Computed values

* bare Mo(110) versus amorphous SiO2 with 4.1 OH per nm², initial uptake of (diisopropylamino)silane after the inhibitor aniline (100 Pa; a layer with a one-molecule gap in each cell wherever it stays), precursor at 10 Pa: transition-state theory on r2SCAN+rVV10 (no better than guessing on published processes) (remark: this method missed its lab check on sticking probabilities; first steps on ideal surfaces, not a film's selectivity; one patch of a glass that a learned potential made; the reference surface relaxed to a lower form; the slab has a lower form; this approach missed its lab check on selectivity; uptake on Mo(110) may be too high) orders of magnitude by which uptake on Mo(110) is faster than on SiO<sub>2</sub> at 150 °C 0.0, orders of magnitude by which uptake on Mo(110) is faster than on SiO<sub>2</sub> at 250 °C 0.4, orders of magnitude by which uptake on Mo(110) is faster than on SiO<sub>2</sub> at 350 °C 1.2